{"formula": "NbZrTi₂Si₈", "sg": "Cm", "case": "As_Si center (site 3 of 6), 1 out of 32", "xc": "r2SCAN", "DOS within ~0.4 eV of E_F [states/eV per atom]": 0.351}
{"formula": "Ni₂YGe₂", "sg": "I4/mmm", "case": "neutral Vac_Y center, supercell size: 25 atoms", "xc": "PBE", "DOS within ~0.4 eV of E_F [states/eV per atom]": 0.699}
{"formula": "Cr₅Te₈", "sg": "P3̄m1", "case": "vanadium substituting for Cr (site 2 of 3), doped with 10% vanadium", "xc": "PBE", "DOS within ~0.4 eV of E_F [states/eV per atom]": 0.439, "spin polarization near E_F [%]": 60.19, "total spin magnetic moment of the cell [μB]": 27.22, "highest spin moment of any atom [μB]": 3.050}
{"formula": "PbCdLi₂", "sg": "Fm3̄m", "case": "In_Cd center, 1 out of 8", "xc": "r2SCAN", "remark": "doubtful", "DOS within ~0.4 eV of E_F [states/eV per atom]": 0.259}